{"compound": "GdFe2Si2", "space_group": "I4/mmm, #139", "method": "DFT-PBEsol", "magnetic moment [μB per atom]": 1.40}